DFT results

At the PBEsol + Boltzmann transport with a constant mean free path level, Be2Nb (space group Fd-3m) (r2SCAN structure) (remark: the same calculation in r2SCAN missed its lab check) shows an ordinary low-field Hall coefficient R_H at 295 K (negative for electrons) of 1.21 ×10⁻¹⁰ m³/C.